DFT results

With DD-PBE0 on HSE06 geometries, we obtain for substitutional magnesium on the silicon site complexed with substitutional vanadium on the silicon site in 4H-SiC (4H polytype, charge 0, spin 1/2, on the hexagonal site of Si and the quasi-cubic site of Si, about C1 symmetry, nucleus: Si with 4 C at 1.86 to 1.89 Å, 1.86 Å from the atom with the most spin) a local spin population from Voronoi analysis of 0.004 electrons. With DD-PBE0 on HSE06 geometries, we obtain for Lu on Hf's site in monoclinic HfO2 (space group P21/c) (charge 0, spin 1/2, about C1 symmetry, nucleus: Lu with 7 O at 2.14 to 2.33 Å, part of the defect, 2.25 Å from the atom with the most spin) (remark: a lower, rearranged state exists) a local spin population from Voronoi analysis of -0.002 electrons. Calculations on Ta on Hf's site in HfZrO4 (space group Pc) (polar orthorhombic phase, Hf and Zr in alternate (001) planes, charge -1, spin 1, about C1 symmetry, nucleus: Ta with 7 O at 2.11 to 2.30 Å, part of the defect and with the most spin) with hybrid DFT (HSE06) yield a local spin population from Voronoi analysis of 1.273 electrons, an atomic s spin population ρ<sub>s</sub> (PAW sphere) of 0.129 electrons, a p-projected spin magnetization within the atom's PAW sphere of 0.002 electrons, a d-projected spin magnetization within the atom's PAW sphere of 1.227 electrons and a f-orbital spin population in the atom's PAW sphere of 0.002 electrons.